amorphous multicomponent oxide with In, Ga and Zn cations in a mole ratio of 1:1:4, Zn atom (bonded to 4 O; 3.75 Å from the defect) at interstitial H (charge -1; as H on metal; nearest metals Zn at 1.7 Å, In at 1.9 Å, Zn at 2.5 Å, In at 2.9 Å and Zn at 3.2 Å); HSE06 on r2SCAN geometries (remark: such values missed their lab check; a learned potential made the glass; usually not the lowest form at this charge); ⁶⁷Zn quadrupolar coupling constant C_Q 11.9 MHz
amorphous In-Zn mixed oxide with a molar In-to-Zn ratio of 1:3, Zn atom (bonded to 4 O; 2.35 Å from the defect) at interstitial H (charge -1; as a hydroxyl; nearest metals Zn at 2.3 Å, Zn at 2.3 Å, Zn at 2.4 Å, Zn at 2.5 Å and Zn at 2.7 Å); HSE06 on r2SCAN geometries (remark: such values missed their lab check; a learned potential made the glass; it may ionize in a larger cell; metals trap two of the electrons, and in HSE06 such forms are almost never as stable as charge +1; includes a lasting rearrangement of the glass; the sign means little, as η is near 1); ⁶⁷Zn quadrupolar coupling constant C_Q -16.7 MHz
amorphous multicomponent oxide with In, Ga and Zn cations in a mole ratio of 5:1:3, Zn atom (bonded to 4 O; to 5 O without the defect; 2.05 Å from the defect) at an O vacancy (charge +2; the missing O was bonded to 2 In and 1 Zn; nearest metals Zn at 2.0 Å, In at 2.4 Å, In at 2.5 Å, In at 3.4 Å and In at 3.5 Å); LAK on r2SCAN geometries (remark: such values missed their lab check; a learned potential made the glass); ⁶⁷Zn quadrupolar coupling constant C_Q -19.0 MHz
amorphous multicomponent oxide with In, Ga and Zn cations in a mole ratio of 1:1:2, Zn atom (bonded to 4 O; 3.14 Å from the defect) at interstitial H (charge -1; as H on metal; nearest metals In at 1.8 Å, In at 2.0 Å, In at 2.9 Å, Zn at 3.0 Å and Zn at 3.0 Å); HSE06 on r2SCAN geometries (remark: such values missed their lab check; a learned potential made the glass; usually not the lowest form at this charge; includes a lasting rearrangement of the glass); ⁶⁷Zn quadrupolar coupling constant C_Q 30.4 MHz
a-InGaZnO4 cooled at a rate of 270 × 10¹² K/s, Zn atom (bonded to 4 O at 1.90 to 2.00 Å), defect-free, melt-quenched sample 1; r2SCAN with semicore states (remark: such values missed their lab check; a learned potential made the glass); ⁶⁷Zn quadrupolar coupling constant C_Q -20.8 MHz
amorphous multicomponent oxide with In, Ga and Zn cations in a mole ratio of 1:3:6, Zn atom (bonded to 4 O at 1.88 to 2.04 Å), defect-free, melt-quenched sample 3; HSE06 on r2SCAN geometries (remark: such values missed their lab check; a learned potential made the glass; the sign means little, as η is near 1); ⁶⁷Zn quadrupolar coupling constant C_Q -23.4 MHz
amorphous In-Zn mixed oxide with a molar In-to-Zn ratio of 1:5, Zn atom (bonded to 5 O; 3.92 Å from the defect) at an O vacancy holding one H (charge -1; as H on metal; the missing O was bonded to 1 In and 3 Zn; nearest metals Zn at 1.8 Å, Zn at 2.2 Å, In at 2.3 Å, Zn at 2.5 Å and Zn at 3.1 Å); LAK on r2SCAN geometries (remark: such values missed their lab check; a learned potential made the glass; it may ionize in a larger cell; metals trap two of the electrons, and in HSE06 such forms are almost never as stable as charge +1); ⁶⁷Zn quadrupolar coupling constant C_Q 31.8 MHz
amorphous In-Ga-Zn oxide (In:Ga:Zn = 2:1:2), Zn atom (bonded to 4 O; 3.10 Å from the defect) at an O vacancy (charge +2; the missing O was bonded to 2 In and 1 Zn; nearest metals In at 2.3 Å, In at 2.4 Å, Zn at 2.8 Å, In at 2.8 Å and In at 3.1 Å); HSE06 on r2SCAN geometries (remark: such values missed their lab check; a learned potential made the glass); ⁶⁷Zn quadrupolar coupling constant C_Q 29.3 MHz
amorphous multicomponent oxide with In, Ga and Zn cations in a mole ratio of 2:1:1, Zn atom (bonded to 4 O; 3.30 Å from the defect) at an O vacancy holding two H (charge 0; as two H on metals; the missing O was bonded to 1 In, 1 Ga and 2 Zn; nearest metals In at 1.9 Å, Ga at 2.0 Å, Zn at 2.1 Å, Zn at 2.2 Å and Zn at 3.6 Å); LAK on r2SCAN geometries (remark: such values missed their lab check; a learned potential made the glass); ⁶⁷Zn quadrupolar coupling constant C_Q 18.0 MHz
amorphous Ga-Zn mixed oxide with a molar Ga-to-Zn ratio of 1:2, Zn atom (bonded to 4 O; 2.97 Å from the defect) at an O vacancy (charge +2; the missing O was bonded to 4 Zn; nearest metals Zn at 2.2 Å, Zn at 2.6 Å, Zn at 3.0 Å, Ga at 3.1 Å and Zn at 3.2 Å); LAK on r2SCAN geometries (remark: such values missed their lab check; a learned potential made the glass); ⁶⁷Zn quadrupolar coupling constant C_Q 38.9 MHz
amorphous In-Zn mixed oxide with a molar In-to-Zn ratio of 1:1, Zn atom (bonded to 4 O at 1.88 to 2.06 Å), defect-free, melt-quenched sample 4; r2SCAN with semicore states (remark: such values missed their lab check; a learned potential made the glass); ⁶⁷Zn quadrupolar coupling constant C_Q -31.8 MHz
amorphous multicomponent oxide with In, Ga and Zn cations in a mole ratio of 5:1:6, Zn atom (bonded to 4 O; 3.48 Å from the defect) at an O vacancy (charge 0; the missing O was bonded to 2 In and 1 Ga; nearest metals Ga at 1.5 Å, In at 1.8 Å, Zn at 3.2 Å, In at 3.3 Å and Zn at 3.4 Å); r2SCAN (remark: such values missed their lab check; a learned potential made the glass; includes a lasting rearrangement of the glass); ⁶⁷Zn quadrupolar coupling constant C_Q -20.4 MHz; EFG tensor asymmetry 0.35
amorphous multicomponent oxide with In, Ga and Zn cations in a mole ratio of 3:2:1, Zn atom (bonded to 4 O; 3.92 Å from the defect) at an O vacancy (charge +2; the missing O was bonded to 4 In; nearest metals In at 2.4 Å, In at 2.6 Å, In at 2.6 Å, In at 2.7 Å and Ga at 3.8 Å); HSE06 on r2SCAN geometries (remark: such values missed their lab check; a learned potential made the glass); ⁶⁷Zn quadrupolar coupling constant C_Q 17.7 MHz
amorphous multicomponent oxide with In, Ga and Zn cations in a mole ratio of 3:1:2, Zn atom (bonded to 4 O; to 5 O without the defect; 3.80 Å from the defect) at interstitial H (charge -1; as H on metal; nearest metals Zn at 1.7 Å, Ga at 1.8 Å, In at 2.6 Å, Ga at 3.2 Å and Zn at 3.2 Å); HSE06 on r2SCAN geometries (remark: such values missed their lab check; a learned potential made the glass; usually not the lowest form at this charge); ⁶⁷Zn quadrupolar coupling constant C_Q -19.9 MHz